{"compound": "unsupported (110) nanosheet comprising 8 cationic layers of orthorhombic Pca21-Hf0.5Zr0.5O2", "system": "polar axis c, Hf and Zr in alternate planes, 1×2 cell, bare", "method": "r²SCAN+rVV10", "remark": "this method missed its lab check", "interlayer relaxation between cation layers 1 and 2 relative to the bulk (numbered from the surface, averaged over both faces) [%]": -17.8, "interlayer relaxation between cation layers 2 and 3 relative to the bulk (numbered from the surface, averaged over both faces) [%]": 8.1, "interlayer relaxation between cation layers 3 and 4 relative to the bulk (numbered from the surface, averaged over both faces) [%]": -5.9, "interlayer relaxation between cation layers 4 and 5 relative to the bulk (numbered from the surface, averaged over both faces) [%]": 3.5}
{"compound": "unsupported (101) nanosheet comprising 8 cationic layers of orthorhombic Pca21-HfO2", "system": "polar axis c, 1×2 cell, with 1 × (O²⁻ added on the positive face and O²⁻ taken off on the negative face) per 73 Å² cell", "method": "r²SCAN+rVV10", "remark": "not checked against measurements", "cation interlayer relaxation Δd_1,2 vs. bulk (counted from the P+ surface) [%]": -20.5, "cation interlayer relaxation Δd_2,3 vs. bulk (counted from the P+ surface) [%]": 9.6, "cation interlayer relaxation Δd_3,4 vs. bulk (counted from the P+ surface) [%]": -1.4, "cation interlayer relaxation Δd_4,5 vs. bulk (counted from the P+ surface) [%]": 0.2, "cation interlayer relaxation Δd_5,6 vs. bulk (counted from the P+ surface) [%]": -0.5, "cation interlayer relaxation Δd_6,7 vs. bulk (counted from the P+ surface) [%]": 3.8}
{"compound": "unsupported (001) nanosheet comprising 4 cationic layers of orthorhombic Pca21-ZrO2", "system": "polar axis c, with 2 H2O taken up on each face and 1 × (H⁺ taken off on the positive face and H⁺ added on the negative face) per 27 Å² cell", "method": "r²SCAN+rVV10", "remark": "not checked against measurements", "cation interlayer relaxation Δd_1,2 vs. bulk (counted from the P+ surface) [%]": -0.3, "cation interlayer relaxation Δd_2,3 vs. bulk (counted from the P+ surface) [%]": -0.2, "cation interlayer relaxation Δd_3,4 vs. bulk (counted from the P+ surface) [%]": -0.6}